NaTl-type LiZn in Fd-3m, (111) surface, 10.7 Å film by DFT-PBE (remark: doubtful: the k-mesh, or the interpolation on it, may be too coarse) -> average DOS within approximately ±0.2 eV of the Fermi level 0.370 states/eV per atom
Ag3Cd in P63/mmc, (0001) surface, 4.8 Å film by revPBE (remark: doubtful) -> average DOS within approximately ±0.2 eV of the Fermi level 0.416 states/eV per atom
Ag2NiSn in Pmn2_1, (100) slab, slab thickness = 6.8 Å by DFT (r2SCAN) (remark: doubtful) -> average DOS within approximately ±0.2 eV of the Fermi level 0.569 states/eV per atom
NiCu2Al in F-43m, (110) slab, slab thickness = 6.0 Å by DFT (r2SCAN) -> average DOS within approximately ±0.2 eV of the Fermi level 0.475 states/eV per atom
WTe2 in Pmn21, sheet, 2 layers by DFT-PBE -> average DOS within approximately ±0.2 eV of the Fermi level 0.175 states/eV per atom
HfTi2N2O in I4mm by DFT (LDA) -> average DOS within approximately ±0.2 eV of the Fermi level 0.466 states/eV per atom
CuO (cupric oxide) in P4_2/mmc, (101) slab, slab thickness = 5.0 Å by DFT-PBE -> average DOS within approximately ±0.2 eV of the Fermi level 0.714 states/eV per atom
Li3Ga2 in R-3m, (0001) slab, slab thickness = 13.8 Å by DFT-PBEsol -> average DOS within approximately ±0.2 eV of the Fermi level 0.406 states/eV per atom